Y2InGaAl2N6 in P1, Ti replacing Y (Ti_Y) (site 1 of 2), 16.7% Ti substitution; r2SCAN+D3(BJ)-ATM; net spin moment of the cell: 0.926 μB; largest spin moment on one atom: 0.413 μB
SnGeSi2O8 in C2/m, neutral Si vacancy, 36-atom cell; DFT (r2SCAN); net spin moment of the cell: 3.927 μB; largest spin moment on one atom: 0.585 μB
PbFCl in Pmmn, neutral F self-interstitial (F_i), 24-atom simulation cell, -2% equibiaxial strain parallel to (100); DFT (PBEsol); net spin moment of the cell: 1 μB; largest spin moment on one atom: 0.316 μB
ZnZrI6 in R3, neutral I self-interstitial (I_i), simulation box of 32 atoms; optB88-vdW; net spin moment of the cell: 1 μB; largest spin moment on one atom: 0.366 μB
HfSnO4 in I41/amd, V substituting for Hf, 1 in 4; DFT (PBEsol); net spin moment of the cell: 1 μB; largest spin moment on one atom: 1.095 μB
HfTiO4 in P21212, Ta replacing Hf (Ta_Hf), sublattice concentration 1/4; DFT (r2SCAN); net spin moment of the cell: 1 μB; largest spin moment on one atom: 0.323 μB
ZrSnS4 in P2/m, P replacing S (P_S) (next to 2 Sn and 1 Zr), 6.25% P substitution; vdW-DF-C09 (remark: doubtful: the moment doesn't fit the electron count, so bands are partly filled on this k-mesh); net spin moment of the cell: 0.767 μB; largest spin moment on one atom: 0.412 μB
In2Al2P3As in Cm, neutral In vacancy (V_In) (site 2 of 2), (001) biaxial strain ε = +0.5% (indexed on the ordered crystal's axes), 48 atoms per cell; DFT (r2SCAN) (remark: doubtful: the moment doesn't fit the electron count, so bands are partly filled on this k-mesh); net spin moment of the cell: 2 μB; largest spin moment on one atom: 0.373 μB
HfNBr in Pmmn, neutral Br vacancy (V_Br), simulation box of 24 atoms; PBE+D3(BJ); net spin moment of the cell: 1 μB; largest spin moment on one atom: 0.057 μB
GeSi2N4 in Pm, neutral N vacancy (V_N) (site 2 of 8), simulation box of 28 atoms; DFT-LDA (remark: doubtful); net spin moment of the cell: 0.126 μB; largest spin moment on one atom: 0.018 μB
InAlSb2 in R3m, neutral Sb vacancy (next to 1 Al and 3 In), 28-atom cell; mBJ (remark: doubtful); net spin moment of the cell: 0.226 μB; largest spin moment on one atom: 0.021 μB
YNbO4 in P21, neutral interstitial Li (Li_i), simulation box of 24 atoms; revPBE; net spin moment of the cell: 0.970 μB; largest spin moment on one atom: 0.352 μB
Ba3NBi in Pm-3m, C replacing N (C_N), 14.3% C substitution; DFT (PBEsol); net spin moment of the cell: 1.006 μB
graphite (C) in P63/mmc, neutral C vacancy (site 1 of 2), 36-atom cell; rev-vdW-DF2 (remark: doubtful: the moment doesn't fit the electron count, so bands are partly filled on this k-mesh); net spin moment of the cell: 0.601 μB; largest spin moment on one atom: 0.121 μB
TiSiO4 in Pnc2, neutral Ti vacancy (V_Ti), simulation box of 24 atoms; DFT (r2SCAN); net spin moment of the cell: 4 μB; largest spin moment on one atom: 0.671 μB
Ge3N4 in I-43d, neutral interstitial F (F_i), simulation box of 28 atoms; PW91; net spin moment of the cell: 1 μB; largest spin moment on one atom: 0.108 μB